Task: estimate the PET-MAD corrected by r2SCAN, by classical dynamics result for Bi1 Cu1 S2 [#156] (element: Cu, temperature: 600, vacancies: 0).
Answer: activation energy for Cu diffusion in the perfect crystal from MD with a DFT-corrected potential 0.41 eV

Task: estimate the PET-MAD corrected by r2SCAN, by classical dynamics result for KCuSc2S4 [R3m] (element: Cu, temperature: 600, vacancies: 0).
Answer: activation energy for Cu diffusion in the perfect crystal from MD with a DFT-corrected potential 0.35 eV

Q: What does PET-MAD corrected by r2SCAN, by classical dynamics give for Cu2 Ge1 S4 Zr1 [#6] (element: Cu, temperature: 600, vacancies: 0)?
A: The activation energy for Cu diffusion in the perfect crystal from MD with a DFT-corrected potential is 0.74 eV.

Task: estimate the PET-MAD corrected by r2SCAN, by classical dynamics result for Cu3 K1 S2 [#12] (element: Cu, temperature: 600, vacancies: 0) (remark: the mean slope of a curved Arrhenius plot).
Answer: activation energy for Cu diffusion in the perfect crystal from MD with a DFT-corrected potential 0.82 eV